NdAl2Ge2 in P-3m1 by r²SCAN => Ge 4p orbital occupancy per atom 3.2, band center ε_4p − E<sub>F</sub> of occupied Ge states -3.49 eV